Calculated properties

[DFT-HSE06] calcium osmium hydride (Ca2OsH6) in Fm-3m, +2% biaxial strain in (110), no Poisson relaxation: theoretical E_gap = 3.97 eV
[SCAN] cadmium magnesium oxide (CdMg4O5) in I-4m2: theoretical E_gap = 2.31 eV